Calculated properties

disilicon dinitride oxide (Si₂N₂O) (Cmc2₁, No. 36), Ti_{Si}, total spin moment of 0 μB in the 0 charge state and 1 μB in the -1 charge state by r2SCAN (remark: this method missed its lab check) => transition level above valence band (0/-1) 3.92 eV, transition level below conduction band (0/-1) 1.71 eV